Crystal & System & Theory & Remark & Result \\
\hline
gas-phase abstraction reaction of H atoms with SiH(CH$_3$)$_3$ to give Si(CH$_3$)$_3$ and H$_2$ & - & ωB97X-D3(BJ) & - & S(TS) − S(separated reactants) at 298 K and 1 bar on the doublet spin surface -84.3 J/(mol K); zero-point vibrational energy contribution to the enthalpy of activation from separated reactants along the doublet path -4.1 kJ/mol \\
amorphous In-Ga-Zn-O (In:Ga:Zn = 3:2:1) & O atom (bonded to 3 In and 1 Zn; 3.95 Å from the defect) at an O vacancy holding two H (charge +2; as one H on metal and a hydroxyl; the missing O was bonded to 2 In, 1 Ga and 1 Zn; nearest metals Ga at 1.9 Å, Zn at 2.4 Å, In at 2.7 Å, In at 3.0 Å and In at 3.7 Å) & HSE06 on r2SCAN geometries & such values missed their lab check; a learned potential made the glass & ¹⁷O quadrupolar coupling constant C_Q 1.72 MHz \\
barium-doped ZrO$_2$, antipolar orthorhombic phase (Pbca), 3.12% of cation sites doped, 1.56% of oxygen sites vacant as compensation & fully relaxed, single Zr$_{31}$BaO$_{63}$ SQS & HSE06 on r2SCAN+rVV10 geometries & not checked against measurements & computed band-gap energy (counting any defect levels) 5.35 eV \\
amorphous InGaZnO4 of low density (5.24 g/cm³) & Ga atom (with a share of the trapped electrons; neighbours O at 1.86, 1.87 and 1.91 Å; nearest metal In at 2.64 Å; 2.85 Å from the defect) at interstitial H (charge -1; as a hydroxyl; nearest metals Zn at 2.7 Å, In at 2.8 Å, Ga at 2.8 Å, In at 3.0 Å and Zn at 3.1 Å) & LAK on r2SCAN geometries & such values missed their lab check; a learned potential made the glass; metals trap two of the electrons, and in HSE06 such forms are almost never as stable as charge +1; includes a lasting rearrangement of the glass; the sign means little, as η is near 1 & C_Q (e²qQ/h) of ⁷¹Ga 16.5 MHz; η (EFG) 0.97 \\